DFT results

At the r2SCAN meta-GGA level, Ti4Rh2Pd3 [C2/m] shows a formation energy of -0.64 eV/atom. At the r2SCAN meta-GGA level, MnPt9Ga2 [P4/mmm] shows a mean atomic volume of 14.9 A^3/atom. At the r2SCAN meta-GGA level, BaCu2O2 [I4_1/amd] shows an electron effective mass in the ab plane of 0.30 m0 and an electron effective mass along c of 0.84 m0. According to r²SCAN+rVV10, CsTl3Se2 [C2/m] has an average electron effective mass of 0.41 m0.